DFT results

At the r²SCAN+rVV10 level, Cs₄Zr₆BBr₁₇ [P4̄2₁m, #113] shows an average Bader volume of Cs of 38.8 Å³, an average Bader volume of Zr of 14.1 Å³, an average Bader volume of B of 17.4 Å³ and an average Bader volume of Br of 35.8 Å³.
At the DFT-r2SCAN level, AgAsS [Pnma, #62] shows a mean Bader effective charge Q_B of Ag of 0.38 e, a mean Bader effective charge Q_B of As of 0.30 e and a mean Bader effective charge Q_B of S of -0.68 e.
According to DFT-r2SCAN, Pd₅Pt₂Zn₄ [C2/m, #12] has a ratio of absorption cross-section to particle volume for a small sphere suspended in water at wavelengths of 400 to 700 nm of 20 μm²/μm³ and a ratio of absorption cross-section to particle volume for a small sphere suspended in water at wavelengths of 700 to 1350 nm of 4.7 μm²/μm³.
According to DFT-r2SCAN, Sc₄ZrCo [P4/mmm, #123] has an unscreened Drude plasma frequency ħω_p of 3.13 eV, a minimum principal-axis bare plasma energy ħω_p,min of 2.40 eV, a lowest plasmon energy of 7.35 eV, a plasmonic quality factor −ε_1/ε_2 at 633 nm of 0.08, a solar energy absorption of an opaque layer of 44 % and a visible light transmittance of a 10 nm film of 31 %.
At the DFT-r2SCAN level, Ir₂ZrAl [I4/mmm, #139] shows a minimum Ir–Al interatomic distance of 2.75 angstrom and a minimum Ir–Zr interatomic distance of 2.75 angstrom.
At the r²SCAN+rVV10 level, CrSnSe₄ [C2/m, #12] shows a relative change in magnetic moment per unit volumetric strain, (dM/M)/(dV/V) of 0.45 and a bulk modulus of elasticity of 37.3 GPa.
According to r²SCAN+rVV10, K₃La₃HfS₈ [R3̄m, #166] has a zz component of the K electric-field-gradient tensor in its principal axis system of -1.61 ×10²¹ V/m², an EFG asymmetry parameter η at the K site of 0.20, a K quadrupolar coupling constant C_Q (absolute value) of 2.35 MHz, a frequency of the uppermost K NQR line of 1.18 MHz, a zz component of the La electric-field-gradient tensor in its principal axis system of 9.22 ×10²¹ V/m² and an EFG asymmetry parameter η at the La site of 0.22.
According to DFT-r2SCAN, Ca₂ZnP₂ [P2₁/c, #14] has a hull distance of 30 meV per atom, a cohesive energy of the solid of 3.61 eV/atom and a density of 3.14 g/cm^3.
According to DFT-r2SCAN, La₅B₂O₂N₄ [C2/m, #12] has a (ρλ)_max (worst transport axis) of 57.3 ×10⁻¹⁶ Ω m².
According to DFT-r2SCAN, Mn₆Ga₂C [P4/mmm, #123] has a ratio of absorption cross-section to particle volume for a small sphere suspended in water at wavelengths of 400 to 700 nm of 14 μm²/μm³ and a ratio of absorption cross-section to particle volume for a small sphere suspended in water at wavelengths of 700 to 1350 nm of 5.3 μm²/μm³.
At the DFT-HSE06 level, Na₃FeSe₃ [P2₁/c, #14] shows a calculated E_g^dir of 2.36 eV.
At the DFT-r2SCAN level, NaTl-type LiIn shows a Re ε_r at 633 nm wavelength of 13 and an imaginary relative permittivity (2nk) at 633 nm of 32.